Simulation summary

formula, theory, remark, thermochemical threshold at 0 K [eV]
"dissociative (e,2e) reaction of gas-phase ReO2Cl2 leading to neutral ReOCl2 and the O⁺ ion", PBE0-D3(BJ)//ωB97X-D3(BJ), not checked against measurements, 19.46